Simulation summary

| Compound | Symmetry | Case | Theory | Remark | Result |
|---|---|---|---|---|---|
| OsAl | Pm-3m | substitutional Ru impurity at the Al site (Ru_Al), chemical potentials bounded by the elemental phases or spontaneous vacancy formation, competing compounds not considered | r2SCAN meta-GGA | not checked against measurements | Ru impurity formation energy in the Os-rich limit, referenced to bulk Ru 0.89 eV; Ru impurity formation energy in the Al-rich limit, referenced to bulk Ru 1.77 eV |
| AB-type thermal ALD of Ru on Ru(0001) (A = [RuCl2(CO)3]2, B = H2O) | - | doses: 10 Pa for 2 s then 100 Pa for 10 s, with 5 s purges | a mean-field microkinetic model on rev-vdW-DF2 (worse than guessing on published processes) | this model missed its lab check; the model has no sink for the precursor's carbon, so any that stays limits growth; the film may be impure; near this end, deposition starts late, within 200 more cycles | minimum temperature of the ALD window, scanned from 50 to 400 °C 200 °C |
| gas-phase dissociation Mg(EtCp)(NH2)⁺ → Mg(NH2) + EtCp⁺ | - | - | ωB97M-V//ωB97X-D3(BJ) | not checked against measurements; a ground state's spin is unsure | 0 K dissociation energy 3.46 eV |
| SiO2 (amorphous, surface OH: 4.1 nm⁻²) | - | band of the skeletal bend at Si bonded to C and three O (mixed with the symmetric Si-O stretch of O bonded to two Si; the higher in wavenumber of 2 such; one mode per cell) at the reacting site after the step O-H* + SiPh(OMe)3 → O-SiPh(OMe)2* + MeOH, supercell cross-section 1.5 nm² | rev-vdW-DF2 | not checked against measurements; one small patch, and a learned potential made the glass; the product may have lower forms; less sure, as it couples to atoms that were held | IR band intensity per simulation cell (electric field along the surface normal) 8.9 km/mol |
| amorphous In-Ga oxide (In:Ga = 2:1) | - | In atom (bonded to 6 O; 3.51 Å from the defect) at an O vacancy holding one H (charge +1; as H on metal; the missing O was bonded to 4 In; nearest metals In at 2.0 Å, In at 2.2 Å, In at 2.3 Å, In at 2.6 Å and In at 3.6 Å) | r2SCAN meta-GGA | such values missed their lab check, which had only other elements; a learned potential made the glass | ¹¹⁵In quadrupole coupling C_Q (eQV_zz/h) -125 MHz; EFG tensor asymmetry 0.31 |
| Al | Fm-3m | W on Al's site at the 1/2⟨110⟩ 60° dislocation, Burgers vector 1/2⟨110⟩, line along ⟨110⟩, glide plane (111), one defect per 8.5 Å of line | r²SCAN on PBEsol geometries | this method missed its lab check; only the best place tried, as it's hardly bound or is repelled | defect–dislocation binding energy, positive for attraction -0.01 eV |
| Co | P63/mmc | strained along the (11-20) plane normal, no lateral cell relaxation | DFT (PBEsol) | past the first instability in PBEsol | volume strain εV in tension at ε = 30% 30.0 %; volume strain εV in tension at ε = 33% 33.0 %; volume strain εV in tension at ε = 36% 36.0 %; volume strain εV in tension at ε = 39% 39.0 %; volume strain εV in tension at ε = 42% 42.0 %; volume strain εV in tension at ε = 45% 45.0 % |
| formation of SiH3* and Cl* from SiH3Cl* on the Ni/Si-terminated NiSi(111) slab with PF3 preadsorbed at a surface density of 2.6 nm⁻² | - | cell cross-section 1.16 nm^2 | RPBE//rev-vdW-DF2 | an adsorbed state may be short-lived; the reactant is unbound in this method, so this means little | barrier height from the adsorbed reactant to the transition state 0.77 eV |
| AbA–BcB stacking of bilayer MoSSe with its S-Mo-Se sheets in S-to-S contact | - | 4 GPa out-of-plane compression, bottom-to-top site notation, anions capitalized | rev-vdW-DF2 with spin-orbit coupling | not checked against measurements | energy spacing between the highest and second-highest valence bands at K 135 meV; average electrostatic potential at the top-layer atoms relative to the bottom-layer atoms -123.7 mV |
| bare W(110) surface | - | S atom (bonded to 4 W of the surface) of reacted SF4 (split into S (on W) and 4 × F (on W)), areal coverage of 0.88 per square nanometer | PBEsol ΔSCF on r²SCAN+rVV10 geometries | its lab check passed, but had no case like this; other products may be lower | S 2p3/2 binding energy (referenced to the Fermi level, calibrated to one measured line) 162.06 eV |
| biaxially strained (−1.5%) GaN(0001) with H termination outside the reaction site | - | reaction NH3(g) + CH3* → NH2* + CH4(g) (exchange with a surface group; the molecule's H atom bonds to the surface group's C atom, and the rest of the molecule stays on the surface) at a surface Ga atom, three-quarters of the surface atoms H-terminated, an adjacent Ga among them, A = 1.02 nm² per cell | RPBE//r²SCAN+rVV10 | not checked against measurements; includes a rearrangement after desorption | desorption energy E_des (gaseous product) -0.66 eV |
| wurtzite ZnO | - | Pt in an interstitial position (Pt_i), in the lowest-energy configuration along its migration path | r2SCAN meta-GGA | a rival form or path lies close; not checked against measurements | lowest eigenvalue of the elastic dipole tensor in charge state 0 (positive for lattice expansion) 13.9 eV; intermediate eigenvalue of the elastic dipole tensor in charge state 0 (positive for lattice expansion) 19.1 eV; maximum eigenvalue of the elastic dipole tensor Pij for q = 0 (positive = expansive) 21.5 eV |
| an O vacancy with added 2 H near the interface of amorphous Al2O3 on amorphous SiO2 | - | 5.2 Å into the amorphous Al2O3 from interface 1 | HSE06 hybrid DFT | one site in one model; a nearby site is lower; a lower state of another sort isn't counted; includes a wider rearrangement of the stack; a lower structure may be missing; the passivant doesn't stay bonded at the defect; an unsure charge correction; not checked against measurements | −ΔE for the capture of 2 free H atoms, EF at the VBM of a-Al2O3 10.62 eV |
| IrSi | Pnma | substitutional Ni impurity at the Ir site (Ni_Ir) | PBEsol on r²SCAN geometries | not checked against measurements | heat of solution of nickel (references: bulk Ni and bulk Ir) 0.03 eV |
| gaseous Hg(C12H28NP2Se2)2 (C12H28NP2Se2 has SMILES CC(C)P(=[Se])(N=P([Se-])(C(C)C)C(C)C)C(C)C) | - | from the crystal with space group P-1, 2 formula units per primitive cell | rev-vdW-DF2 | - | dipole moment 0.00 D; average length of the Hg–Se bonds 2.694 Å |
| α-Ga2O3 (R-3c) with Sb on 1.56% of the Ga sites (6.5×10²⁰ cm⁻³) | - | periodic array of neutral dopants, at the undoped r2SCAN lattice, site symmetry 3 | r2SCAN meta-GGA | not checked against measurements | mean NN distance dNN of Sb 2.204 Å; minimum nearest-neighbor bond length d_min of Sb 2.161 Å; length of the longest bond between antimony and its nearest neighbours 2.248 Å; deviation of the antimony position from the ideal site 0.19 Å; average first-nearest-neighbor (1NN) distance at the host site prior to substitution 1.999 Å |
| NH2/NH-terminated β-Si3N4(0001) (6.0 NH2 nm⁻², 6.0 NH nm⁻²) | - | band of the rock of CH3 bonded to N (the 3rd highest in wavenumber of 3 such; 2 modes per cell) at the reacting site after the step N-H* + Mo(NtBu)2(NMe2)2 → N-Mo(NtBu)2(NMe2)* + HNMe2, supercell cross-section 1.5 nm² | rev-vdW-DF2 | not checked against measurements; the product may have lower forms | IR band intensity per simulation cell (electric field along the surface normal) 0.6 km/mol |
| pre-reaction complex of the gas-phase protolysis Al(C2H5)F2 + HF → AlF3 + C2H6 | - | S = 0 | ωB97M-V//ωB97X-D3(BJ) | not checked against measurements | relative enthalpy at 298 K (vs. separated reactants) -53.8 kJ mol⁻¹ |
| O-adsorbed Ta(110) (θ = 26.1 O/nm², initially adsorbate-free surface) | - | reaction O(g) → O(surface), 0.92 nm^2 surface supercell | r²SCAN+rVV10 | this method missed its lab check; a rebuilt layer, which a real surface needn't reach | mean ΔE_rxn from zero up to this coverage -7.45 eV |
| amorphous Ga-Zn oxide (Ga:Zn = 1:2) | - | Ga atom (bonded to 4 O at 1.84 to 1.91 Å), defect-free, quenched sample 6 | r²SCAN with semicore states | such values missed their lab check; a learned potential made the glass | C_Q (e²qQ/h) of ⁷¹Ga 16.2 MHz |
| alpha-AlF3 | - | substitutional Br impurity at the F site (Br_F), Δμi = 0 for all elements, relative to the elemental phases | rev-vdW-DF2 with HSE06 band edges | not checked against measurements | formation energy ΔEf with the Fermi level at the center of the bandgap 5.66 eV; ground-state defect charge for EF − EV = Eg/2 0.00 e |
| m-HfO2 | - | Sc–vacancy complex (Sc_Hf–v_O), 3-coordinate O site, mean O–Hf bond length 2.08 Å, spin-only moments 1 μB (charge +2) and 0 μB (charge +1) | DD-r²SCAN | - | ΔQ (+2/+1) 3.27 amu^½ Å; ΔR_max between charge states +2 and +1 0.25 Å |
| the gas-phase dissociation Co(EtCp)(OH) → Co(EtCp) + OH | - | - | PBE0-D3(BJ)//ωB97X-D3(BJ) | not checked against measurements | 0 K bond dissociation energy 4.20 eV |
| clean InAs(110) | - | etch step *InBr2 + HBr(g) → *InBr2-Br + H (on 1 Br) (HBr splitting its H-Br bond; once the site has reacted with 2 HBr), supercell cross-section 1.57 nm² | r²SCAN+rVV10 | the reference surface relaxed to a lower form; the saddle covers only a later part of the step; the site starts with other ligands than the equation's; charges from the smooth valence density | AIM atomic charge of the reacting As at the TS geometry -0.74 e; AIM atomic charge of the reacting In at the TS geometry 1.11 e; AIM atomic charge of the reacting Br at the TS geometry -0.33 e; AIM atomic charge of the reacting H at the TS geometry 0.26 e |